* AgYFr2Cl6 in Fm-3m: r2SCAN+rVV10 highest nuclear quadrupole resonance frequency of chlorine 5.81 MHz
* Sc3CeRb4Te8 in R-3m: r2SCAN+rVV10 depth of the opposite-spin VBM below the overall VBM 0.69 eV, spin splitting between the conduction band edges 0.02 eV
* BeBaP2O7 in P-1: r2SCAN volume per atom 12.4 A^3/atom
* cubic K3Bi in Fm-3m: r2SCAN+rVV10 average net Bader charge per K atom 0.69 e, average net Bader charge per Bi atom -2.08 e
* MoF4 (molybdenum(IV) fluoride) in P1: r2SCAN+U+rVV10 shifted to the HSE06 gap photon energy hν at the 1 per micron onset of direct absorption 3.59 eV, calculated absorption edge offset above Eg 0.61 eV, photon energy hν at the 10 per micron onset of direct absorption 5.55 eV, linear absorption coefficient (direct transitions, 589 nm) 0.00 per μm, ideal PCE at 0.5 μm absorber thickness (direct transitions only) 1.2 %
* Ag3I2Cl in P3m1: r2SCAN+rVV10 shifted to the HSE06 gap calculated absorption edge offset above Eg 0.05 eV, photon energy hν at the 10 per micron onset of direct absorption 3.98 eV, linear absorption coefficient (direct transitions, 589 nm) 0.00 per μm, ideal PCE at 0.5 μm absorber thickness (direct transitions only) 17.1 %
* C15H15ClF3NO3S in P-1: r2SCAN+rVV10 N 2p orbital occupancy per atom 3.7, occupied N 2p band center relative to the valence band maximum -6.11 eV, S 3p orbital occupancy per atom 3.7, occupied S 3p band center relative to the valence band maximum -3.62 eV, Cl 3p orbital occupancy per atom 5.1, occupied Cl 3p band center relative to the valence band maximum -3.50 eV
* CuTcO4Br in P-1: HSE06 maximum absolute local magnetic moment on Cu (atomic-sphere integration) 0.68 μB